Simulation summary

Formula & System & Method & Lowest Fe–I WBI & Largest Fe–I Wiberg bond order & Lowest Wiberg index between iron and an aqua ligand & Largest Wiberg index between iron and any aqua ligand \\
\hline
[FeI$_2$(H$_2$O)$_4$]⁺ in aqueous solution & high-spin octahedral, S = 5/2 & ωB97M-V/SMD//B3LYP-D4 with no outer waters & 0.60 & 0.65 & 0.14 & 0.21 \\